First-principles data

amorphous InGaZnO4 (cooled at 270 K/ps), O atom (bonded to 2 In and 1 Ga; 3.84 Å from the defect) at an O vacancy holding one H (charge +1; as H on metal; the missing O was bonded to 2 In and 2 Zn; nearest metals In at 1.9 Å, In at 2.4 Å, Zn at 2.8 Å, Zn at 2.8 Å and Zn at 3.0 Å) | r2SCAN (remark: such values missed their lab check; a learned potential made the glass) | electric quadrupole coupling constant C_Q of the O-17 nucleus: 4.23 MHz | asymmetry parameter of the nuclear quadrupole interaction: 0.81